Q: What does DFT-PBEsol give for Ba5Se3STe (space group Cm)?
A: The energy relative to the composition-weighted average of Ba5Se4Te and Ba5S4Te in their I4/m forms is 2.553 meV per atom.